DFT results

- (11-20) In2NP surface (P3m1, no. 156), thickness t = 7.6 Å: PBEsol specific surface energy 0.5 J m⁻²